- gas-phase reaction B(SiH3)Cl2 → B(SiH3)Cl + Cl: a collision-limit estimate on ωB97M-V//PBE0-D3(BJ) (remark: not checked against measurements) log10 of an upper bound on the high-pressure rate constant in s⁻¹ (200 °C) -38.5, log10 of an upper bound on the high-pressure rate constant in s⁻¹ (300 °C) -28.9, log10 of an upper bound on the high-pressure rate constant in s⁻¹ (400 °C) -22.1
- homogeneous gas reaction in which PtCl2(CO) oxidatively adds NH3 to afford PtH(NH2)Cl2(CO): transition-state theory with Eckart tunneling on PBE0-D3(BJ)//ωB97X-D3(BJ) (remark: the same calculation in ωB97M-V missed its lab check on rates; may be far slower at low pressure; the pair may be trapped as a complex) log10 of the rate constant in cm³ molecule⁻¹ s⁻¹ (100 °C, high-pressure limit) -20.1, log10 of the rate constant in cm³ molecule⁻¹ s⁻¹ (200 °C, high-pressure limit) -18.7, log10 of the rate constant in cm³ molecule⁻¹ s⁻¹ (300 °C, high-pressure limit) -17.8, log10 of the rate constant in cm³ molecule⁻¹ s⁻¹ (400 °C, high-pressure limit) -17.1